Calculated properties

## PdInSb in P42/mmc
r2SCAN+rVV10 results
magnetic moment: 0.00 μB/atom

## hexagonal Zr5Sb3S(0001) surface in #193
DFT (PBEsol) results
electron work function: 3.48 eV

## FeSi2 in Cmce
hybrid DFT (HSE06) results
computed smallest valence-to-conduction band separation at the same k-point: 1.72 eV
measured: smallest direct gap 0.89 eV (β, 85 K, optical measurements)

## orthorhombic ordered Hf0.5Ti0.5O2(1 1 1) surface in #18
DFT (r2SCAN) results
surface energy σ: 1.24 J m⁻²